Simulation summary

A Ga atom (bonded to 4 O; 2.70 Å from the defect) at interstitial H (charge -1; as H on metal; nearest metals In at 1.7 Å, Zn at 2.5 Å, Ga at 2.7 Å, Ga at 2.7 Å and Ga at 3.6 Å) in melt-quenched amorphous InGaZnO4 (quench rate 3 K/ps) was studied in LAK on r2SCAN geometries (remark: such values missed their lab check; a learned potential made the glass; usually not the lowest form at this charge; includes a lasting rearrangement of the glass), where its ⁷¹Ga quadrupole coupling constant (C_Q) equals 35.6 MHz.

Within HSE06 on r2SCAN geometries, a Ga atom (bonded to 4 O; 3.87 Å from the defect) at an O vacancy holding one H (charge -1; as H on metal; the missing O was bonded to 2 In and 2 Ga; nearest metals Ga at 1.9 Å, Ga at 2.4 Å, In at 2.5 Å, In at 2.6 Å and In at 2.7 Å) in amorphous In-Ga-O with In:Ga = 1:2 (remark: such values missed their lab check; a learned potential made the glass; metals trap two of the electrons, and in HSE06 such forms are almost never as stable as charge +1) is found to have a ⁷¹Ga quadrupole coupling constant (C_Q) of 15.9 MHz.

A Ga atom (bonded to 4 O; to 5 O without the defect; 2.24 Å from the defect) at an O vacancy holding one H (charge +1; as H on metal; the missing O was bonded to 3 Ga and 1 Zn; nearest metals Ga at 1.8 Å, Ga at 2.2 Å, Ga at 2.3 Å, Zn at 2.3 Å and Ga at 2.9 Å) in amorphous mixed oxide of indium, gallium and zinc in the atomic proportions 1:3:2 was studied in r²SCAN (remark: such values missed their lab check; a learned potential made the glass), where its ⁷¹Ga quadrupole coupling constant (C_Q) equals -19.1 MHz and its electric field gradient asymmetry parameter equals 0.81.

Within LAK on r2SCAN geometries, a Ga atom (bonded to 4 O; 2.81 Å from the defect) at an O vacancy holding one H (charge +1; as H on metal; the missing O was bonded to 2 In, 1 Ga and 1 Zn; nearest metals Zn at 1.8 Å, In at 2.0 Å, In at 2.1 Å, Ga at 2.8 Å and Ga at 3.5 Å) in amorphous mixed oxide of indium, gallium and zinc in the atomic proportions 3:1:2 (remark: such values missed their lab check; a learned potential made the glass; the sign means little, as η is near 1) is found to have a ⁷¹Ga quadrupole coupling constant (C_Q) of -14.0 MHz.

A Ga atom (bonded to 5 O; 2.44 Å from the defect) at interstitial H (charge -1; as H on metal; nearest metals Ga at 1.6 Å, Ga at 2.4 Å, Ga at 2.9 Å, Ga at 3.0 Å and Zn at 3.1 Å) in amorphous Ga-Zn-O with Ga:Zn = 5:1 was studied in r²SCAN (remark: such values missed their lab check; a learned potential made the glass; usually not the lowest form at this charge), where its ⁷¹Ga quadrupole coupling constant (C_Q) equals 18.2 MHz and its electric field gradient asymmetry parameter equals 0.29.

A Ga atom (bonded to 4 O; 2.39 Å from the defect) at interstitial H (charge +1; as a hydroxyl; nearest metals Zn at 2.4 Å, Ga at 2.4 Å, In at 2.4 Å, Ga at 2.8 Å and In at 2.8 Å) in amorphous mixed oxide of indium, gallium and zinc in the atomic proportions 1:2:1 was studied in HSE06 on r2SCAN geometries (remark: such values missed their lab check; a learned potential made the glass), where its ⁷¹Ga quadrupole coupling constant (C_Q) equals 21.0 MHz.

Within HSE06 on r2SCAN geometries, a Ga atom (with a share of the trapped electrons; neighbours O at 1.88, 1.88 and 1.94 Å; nearest metal Ga at 2.46 Å; 1.31 Å from the defect) at an O vacancy holding one H (charge -1; as H on metal; the missing O was bonded to 3 Ga; nearest metals Ga at 1.3 Å, Ga at 1.8 Å, Ga at 2.5 Å, Ga at 3.0 Å and Ga at 3.1 Å) in a-Ga2O3 (remark: such values missed their lab check; a learned potential made the glass; metals trap two of the electrons, and in HSE06 such forms are almost never as stable as charge +1) is found to have a ⁷¹Ga quadrupole coupling constant (C_Q) of -17.9 MHz and an electric field gradient asymmetry parameter of 0.87.

A Ga atom (bonded to 4 O; to 5 O without the defect; 2.26 Å from the defect) at an O vacancy holding one H (charge +1; as H on metal; the missing O was bonded to 2 Ga and 2 Zn; nearest metals Ga at 1.8 Å, Ga at 2.3 Å, Zn at 2.3 Å, Zn at 2.5 Å and Zn at 3.2 Å) in amorphous mixed oxide of indium, gallium and zinc in the atomic proportions 1:3:6 was studied in HSE06 on r2SCAN geometries (remark: such values missed their lab check; a learned potential made the glass), where its ⁷¹Ga quadrupole coupling constant (C_Q) equals 11.0 MHz.

A Ga atom (bonded to 5 O; 2.33 Å from the defect) at interstitial H (charge -1; as a hydroxyl; nearest metals Ga at 2.3 Å, In at 2.4 Å, In at 2.6 Å, Zn at 2.7 Å and In at 2.9 Å) in amorphous mixed oxide of indium, gallium and zinc in the atomic proportions 2:1:2 was studied in LAK on r2SCAN geometries (remark: such values missed their lab check; a learned potential made the glass; metals trap two of the electrons, and in HSE06 such forms are almost never as stable as charge +1), where its ⁷¹Ga quadrupole coupling constant (C_Q) equals -38.9 MHz.